DFT results

rhombohedral RbNaHg2Br6 (11-20) surface (R-3), d_slab = 7.1 Å / DFT (PBEsol) (remark: doubtful: the cells may differ in a second way, such as a distortion that only some of them made, so their differences needn't come from the stated change) / surface energy 0.07 J m⁻²
cubic LiScAuAl (F-43m) / DFT (PBEsol) / lowest zone-center optical phonon frequency (negative if imaginary) 176.4 cm-1 / average ε∞ 19.59 / direction-averaged n(0) 4.426 / refractive index difference ne − no 0.000
tetragonal Cr4Ru (100) surface (I4/m), d_slab = 6.4 Å / HSE12s / density of states within about 0.2 eV of the Fermi energy 0.732 states/eV per atom
tetragonal Zr2Cu2GeSiSb2 (P-4m2), neutral point defect Zr_Ge, 32-atom simulation cell / vdW-DF-cx / density of states within about 0.4 eV of the Fermi energy 0.393 states/eV per atom
monoclinic Na2Te3Mo3O16 (C2), neutral point defect Li_i, 24-atom simulation cell / DD-RSH-CAM / calculated energy separation between the highest filled and lowest empty states 2.415 eV / net spin magnetization integrated over the cell 1 Bohr magnetons
cubic Ca2HgSn (Fm-3m), point defect Cd_Hg, 1 out of 8 / hybrid DFT (HSE06) / calculated energy separation between the highest filled and lowest empty states 0.000 eV
monoclinic Sn3Si2CGe4 (C2) / DFT (r2SCAN) / volumetric mass density 5.319 g/cc / ⟨dNN⟩ 2.258 Å / length of lattice vector a 12.36 Å / b 5.655 Å / lattice parameter c 8.878 Å / conventional unit cell angle β 134.0 deg
cubic MgHfCu4 (F-43m) / DFT (PBEsol) / density of states within about 0.4 eV of the Fermi energy 0.412 states/eV per atom